Simulation summary

formula & space group & case & functional & remark & result \\
\hline
SnPb₂STe₂(11-20) surface & P3m1 & 4.4 Å thick film & r²SCAN+rVV10+SOC & - & calculated minimum vertical band gap 1.323 eV \\
Co₅Ti(100) surface & Cmmm & 5.2 Å thick film & optB88-vdW & doubtful & net magnetic moment μ 1.06 μB/atom \\
Zr2V2C3N & C2/m & - & OFR2 & - & mean density of states in a window of roughly ±0.4 eV centred on EF 0.418 states/eV per atom \\
PdGeS₂Te & C2/m & - & mBEEF & - & conduction-band effective mass 0.67 m0 \\
AuSrAs(11-20) surface & P-6m2 & 4.4 Å thick film & DFT (PBEsol) & - & ionisation energy 3.51 eV \\
GaZn₅Mn₂ & Pbam & neutral interstitial H atom (Hᵢ), 32-atom supercell, referenced to the pure elements & r2SCAN meta-GGA & - & E_form 0.68 eV \\
ordered Cd₀.₂Zn₀.₈Se₀.₂Te₀.₈(100) surface & Imm2 & 6.4 Å thick film & HSEsol & - & calculated energy gap 2.50 eV \\
CdK₄P₂ & R-3m & - & PET-OMat-S (machine-learned potential) & - & K0 16 GPa \\
Al₃Cu₃NbTa & P4mm & - & SG4 & - & mean density of states in a window of roughly ±0.4 eV centred on EF 0.555 states/eV per atom \\
Sc₃C₂Sb & P6₃/mmc & - & DFT (PBEsol) & doubtful: the average over energy may be far from the value at the Fermi level itself, and can even change the other way & mean density of states in a window of roughly ±0.4 eV centred on EF 0.520 states/eV per atom \\
MoSr₃O₆ & P2₁/c & S incorporated on the O sublattice (SO) (site 3 of 3), 1 in every 24 substituted & HSE06 hybrid DFT & - & calculated widest DOS gap near the Fermi level EF 3.106 eV; calculated E_LUMO − E_HOMO 3.106 eV \\
SrMg6Ge2 & P4/mmm & Si substituting for Ge, 1 in 8 & BEEF-vdW & - & mean density of states in a window of roughly ±0.4 eV centred on EF 0.353 states/eV per atom \\
PtCaGe & Imm2 & - & HSE06 hybrid DFT & - & mean density of states in a window of roughly ±0.4 eV centred on EF 0.300 states/eV per atom \\
SrSiAs₂ & - & (110) thin film, ~10 Å thick, indexed on the ordered crystal's axes, outermost As replaced by P & HSE06 hybrid DFT & - & ionisation energy 4.52 eV \\
SnLa₂I₂ & P-3m1 & - & HSE06+D3 & - & calculated energy gap 0.47 eV \\
SrScCuSSe2 & Cmcm & - & DFT (PBEsol) & - & directional harmonic mean hole mass ⟨1/mh*⟩⁻¹ 0.397 m0; VRH shear modulus G 39.08 GPa; E_VRH 97.41 GPa; ν_VRH 0.246; aggregate compressional wave velocity VP 4.756 km s⁻¹ \\